Simulation summary

[hybrid DFT (HSE06)] an O vacancy with added 2 F near the interface of amorphous SiO2 on amorphous InGaZnO4, 2.2 Å into the amorphous InGaZnO4 from interface 1 (remark: one site in one model; not checked against measurements): binding energy (positive if bound) relative to 2 separate atoms of interstitial F 5.1 Å into the amorphous InGaZnO4 (Fermi level at the CBM of amorphous InGaZnO4) = 2.61 eV